{"compound": "amorphous-phase Hf2Si2O5N2", "system": "reaction Hf-O + HCl → Hf-Cl + H-O of one molecule with one Hf-O bond, 3 typical bonds, averaged", "method": "r2SCAN on r2SCAN+rVV10 geometries", "remark": "the same calculation in r2SCAN+rVV10 missed its lab check on reaction energies; a learned potential made the glass; the search is unsure in glasses with a metal; many such bonds gave no path; at some sites the attacked bond doesn't fully break; at some sites it includes a lasting rearrangement of the glass", "E(product) − E(empty glass) − E(free molecule) [eV]": 0.48}